{"compound": "Si2GeSn", "space_group": "R3m", "system": "Sb substituting for Sn (site 1 of 2), 1 in 8", "method": "HSE", "substitution energy [eV]": 0.75}
{"compound": "orthorhombic Sc2S2Se", "space_group": "Immm, orthorhombic", "system": "Ti replacing Sc, 1 in 18", "method": "HSE", "cell length a [Å]": 3.752, "b-axis length [Å]": 5.089, "lattice constant c [Å]": 11.88, "doped-site bond distance d_avg, averaged over the 6 nearest neighbours [Å]": 2.560, "change in cell volume per atom [%]": -0.571}
{"compound": "cubic TiPd2In (110) surface", "space_group": "Fm-3m, cubic", "system": "4.5 Å film", "method": "HISS+SOC", "remark": "doubtful: it includes the strain energy of another functional's geometry", "γ_surf [J/m2]": 1.41}
{"compound": "trigonal ordered GaP0.5Sb0.5 (11-20) surface", "space_group": "P3m1, trigonal", "system": "4.1 Å film", "method": "HSE", "electron affinity χ [eV]": 3.52}
{"compound": "rhombohedral La6UO12", "space_group": "R-3, rhombohedral", "system": "neutral La vacancy, 38-atom cell", "method": "GGA-PBEsol", "net μ_spin per cell [μ_B]": 3, "maximum spin magnetic moment on a single atom [μ_B]": 0.456}
{"compound": "MgZnSSe", "space_group": "R3m", "system": "(11-20) surface, 8.0 Å film", "method": "HSE06@PBE", "ionisation energy [eV]": 6.72}
{"compound": "monoclinic Ti3InN", "space_group": "C2/m, monoclinic", "method": "r²SCAN", "formation enthalpy [eV/atom]": -0.96}
{"compound": "orthorhombic Cr3Fe2Ir4", "space_group": "Immm, orthorhombic", "method": "mBEEF", "remark": "not the ground state; doubtful: it includes the strain energy of another functional's geometry", "mixing enthalpy with respect to I4/mmm Fe5Ir4 and I4/mmm Cr5Ir4 [meV atom⁻¹]": 9.765}
{"compound": "monoclinic HfPt2Se3Te3", "space_group": "Cm, monoclinic", "system": "two-dimensional crystal, 2 layers", "method": "EV93", "electron affinity χ [eV]": 4.05}
{"compound": "tetragonal Ti2TaZn", "space_group": "P4/mmm, tetragonal", "method": "r²SCAN", "cell length a [Å]": 3.205, "lattice constant c [Å]": 6.451, "D_calc [g/cm^3]": 8.575, "mean nearest-neighbor separation [Å]": 2.772, "min. internuclear distance [Å]": 2.764}
{"compound": "hexagonal Ti4C2PSe (11-20) surface", "space_group": "P-6m2, hexagonal", "system": "8.0 Å film", "method": "GGA-PBEsol", "γ_surf [J/m2]": 2.33}
{"compound": "monoclinic CsHf2Br9", "space_group": "P2/c, monoclinic", "method": "DD-PBE0", "calculated largest gap near E_F [eV]": 5.663, "calculated highest occupied to lowest unoccupied eigenvalue gap [eV]": 5.663}
{"compound": "rhombohedral Sc4Pd2NiZn (11-20) surface", "space_group": "R-3m, rhombohedral", "system": "6.9 Å film", "method": "optPBE-vdW", "work function Φ [eV]": 3.67}
{"compound": "cubic YAgPd6O8", "space_group": "Pm-3, cubic", "system": "neutral native Pd interstitial, 32-atom cell, from the pure elements", "method": "HSE", "remark": "doubtful: it includes the strain energy of another functional's geometry", "defect formation enthalpy ΔH_f [eV]": 3.35}
{"compound": "triclinic BaAg2GeSSe3", "space_group": "P1, triclinic", "system": "neutral Ag vacancy (site 1 of 2), 32-atom cell", "method": "r²SCAN", "mean radial shift ⟨Δr⟩ of the defect's first neighbours (negative if inward) [Å]": 0.076, "largest displacement of a host atom [Å]": 0.414}
{"compound": "orthorhombic CaZnO2", "space_group": "Pnma, orthorhombic", "system": "Bi replacing Ca, 1 in 8", "method": "AM05", "remark": "doubtful: it includes the strain energy of another functional's geometry", "substitution energy [eV]": 5.99}
{"compound": "ThSe", "system": "(110) surface slab, about 10 Å thick", "method": "v2-sregTM", "density of states N(E) averaged over approximately E_F ± 0.2 eV [states/eV per atom]": 1.255}
{"compound": "Ru3RhAl4", "space_group": "I4/mmm", "method": "PET-OMAD-S (machine-learned potential)", "C44 [GPa]": 121.2, "ν_H": 0.276, "v_L (polycrystal) [km s⁻¹]": 6.492, "speed of sound (shear waves, polycrystal) [km s⁻¹]": 3.613, "Debye temperature from elastic constants [K]": 508.0}
{"compound": "hexagonal TaIrAl", "space_group": "P-62m, hexagonal", "method": "LAK", "density of states N(E) averaged over approximately E_F ± 0.4 eV [states/eV per atom]": 0.368}
{"compound": "monoclinic ZrTaSn2Se8", "space_group": "P2/m, monoclinic", "system": "two-dimensional crystal, 2 layers", "method": "r²SCAN+D3(BJ)", "remark": "doubtful: the cells may differ in a second way, such as a distortion that only some of them made, so their differences needn't come from the stated change", "cleavage energy [J/m2]": 0.32}
{"compound": "tetragonal Co4PtAl5 (110) surface", "space_group": "P4/mmm, tetragonal", "system": "4.0 Å film", "method": "HSE", "calculated E_g [eV]": 0.00}
{"compound": "tetragonal ordered Cd0.2Hg0.4Zn0.4Te (100) surface", "space_group": "I-4m2, tetragonal", "system": "6.7 Å film", "method": "vdW-DF3-opt2", "electron affinity χ [eV]": 4.26}
{"compound": "GaAl3BAs5", "space_group": "Imm2", "method": "r²SCAN", "conduction-band effective mass [m_0]": 0.21}
{"compound": "trigonal Ba3ScFe2O9", "space_group": "P-3m1, trigonal", "system": "neutral Ba vacancy (site 2 of 2), 30-atom cell", "method": "r²SCAN", "density of states N(E) averaged over approximately E_F ± 0.4 eV [states/eV per atom]": 0.214, "net μ_spin per cell [μ_B]": 12.08, "maximum spin magnetic moment on a single atom [μ_B]": 2.495}